When an isolated pair of neutral Ni and Ag atoms (lowest electronic state found, head-on collision, by centre-of-mass energy) is calculated with scalar-relativistic ωB97M-V (remark: not checked against measurements), the distance of closest approach (at 1000 eV) is 0.610 Å and the distance of closest approach (at 3000 eV) is 0.4389 Å.

We ran transition-state theory with Eckart tunneling on CCSD(T)//ωB97X-D3(BJ) on the gas-phase protolysis SiCl(CH3)3 + N2H4 → SiCl(CH3)2(NHNH2) + CH4 (remark: the same calculation in ωB97M-V missed its lab check on rates) and found that its log10 of the rate constant in cm³ molecule⁻¹ s⁻¹ (100 °C, high-pressure limit) is -45.6, its log10 of the rate constant in cm³ molecule⁻¹ s⁻¹ (200 °C, high-pressure limit) is -39.2, its log10 of the rate constant in cm³ molecule⁻¹ s⁻¹ (300 °C, high-pressure limit) is -34.9 and its log10 of the rate constant in cm³ molecule⁻¹ s⁻¹ (400 °C, high-pressure limit) is -31.8.